First-principles data

tetragonal P42/nmc Hf0.5Zr0.5O2 (100) film sandwiched between Pt(110) electrodes under short-circuit conditions, 8 cation planes thick, ordered alloy, clamped to the polar phase's lattice, pseudocubic indices, fourfold axis in the plane along the polar phase's long axis, fcc Pt strained to fit the film, abrupt single-domain model, at the narrower of its two interfaces by r2SCAN+rVV10 (remark: not checked against measurements; the electrode is strained by up to 5.7%; an electrode reconstructed; the film reconstructed here) -> density of atomic contacts across the interface between film-side Zr and electrode-side Pt 12.6 per nm², d_min(Zr_film–Pt_electrode) 2.81 angstrom, average Zr(film)–Pt(electrode) bond length 3.17 angstrom